First-principles data

amorphous indium-gallium oxide (1:5 In:Ga), Ga atom (with a share of the trapped electrons; neighbours O at 1.88, 1.91 and 2.11 Å; nearest metal Ga at 2.44 Å; 1.47 Å from the defect) at an O vacancy (charge 0; the missing O was bonded to 3 Ga; nearest metals Ga at 1.5 Å, Ga at 1.8 Å, Ga at 2.1 Å, Ga at 3.2 Å and Ga at 3.5 Å) by LAK on r²SCAN geometries (remark: such values missed their lab check; a learned potential made the glass; the sign means little, as η is near 1) → gallium-71 quadrupolar coupling C_Q -35.6 MHz, EFG asymmetry parameter η 0.91
a-InGaZnO4 model prepared by cooling at 270 K/ps, Ga atom (bonded to 5 O; 3.64 Å from the defect) at an O vacancy (charge +2; the missing O was bonded to 2 In and 2 Zn; nearest metals Zn at 1.6 Å, Zn at 1.9 Å, In at 2.5 Å, In at 2.6 Å and Ga at 3.0 Å) by LAK on r²SCAN geometries (remark: such values missed their lab check; a learned potential made the glass; includes a lasting rearrangement of the glass) → gallium-71 quadrupolar coupling C_Q -15.0 MHz
amorphous In-Ga-Zn oxide (In:Ga:Zn = 1:3:2), Ga atom (bonded to 4 O at 1.81 to 1.92 Å), defect-free, quenched sample 7 by r²SCAN with semicore states (remark: such values missed their lab check; a learned potential made the glass) → gallium-71 quadrupolar coupling C_Q 21.1 MHz
amorphous gallium-zinc oxide (2:1 Ga:Zn), Ga atom (bonded to 5 O at 1.88 to 2.03 Å), defect-free, melt-quenched sample 2 by HSE06 on r²SCAN geometries (remark: such values missed their lab check; a learned potential made the glass) → gallium-71 quadrupolar coupling C_Q -12.2 MHz
amorphous phase of In-Ga-Zn-O with 1:2:1 cation stoichiometry, Ga atom (bonded to 4 O at 1.85 to 1.87 Å), defect-free, melt-quenched sample 4 by LAK on r²SCAN geometries (remark: such values missed their lab check; a learned potential made the glass) → gallium-71 quadrupolar coupling C_Q 8.0 MHz
Ga2O3 in the amorphous state, Ga atom (bonded to 4 O at 1.82 to 1.85 Å), defect-free, melt-quenched sample 3 by r²SCAN with semicore states (remark: such values missed their lab check; a learned potential made the glass; the sign means little, as η is near 1) → gallium-71 quadrupolar coupling C_Q -3.3 MHz
amorphous In-Ga oxide (In:Ga = 1:1), Ga atom (bonded to 4 O at 1.81 to 1.90 Å), defect-free, quenched sample 4 by LAK on r²SCAN geometries (remark: such values missed their lab check; a learned potential made the glass) → gallium-71 quadrupolar coupling C_Q -11.2 MHz
amorphous phase of In-Ga-Zn-O with 4:1:1 cation stoichiometry, Ga atom (bonded to 5 O; 3.60 Å from the defect) at interstitial H (charge -1; as H on metal; nearest metals In at 1.8 Å, In at 2.1 Å, Zn at 2.2 Å, Zn at 2.8 Å and Ga at 3.0 Å) by LAK on r²SCAN geometries (remark: such values missed their lab check; a learned potential made the glass; the structure isn't a minimum in HSE06; usually not the lowest form at this charge) → gallium-71 quadrupolar coupling C_Q -11.4 MHz